At the RPBE level, an adsorbed platinum cluster of 2 atoms on clean TiN(100) (prior to any reaction with the substrate) (remark: the same calculation in r2SCAN+rVV10 missed its lab check) shows an energy of the heaped or upright form less the flat-lying form of 0.27 eV.